First-principles data

1. Sn2SeS [Pm]: RPA@r2SCAN (remark: doubtful: it includes the strain energy of another functional's geometry) SnSe–SnS mixing energy (Cmcm endmembers as reference) 3.283 meV atom⁻¹